Simulation summary

At the HSE06 level, neutral As on the Ga site in InGaAlAs3 in P3m1, no. 156 (24-atom host supercell) shows a total spin moment per cell of 0.000 μ_B and a maximum local spin moment of 0.000 μ_B.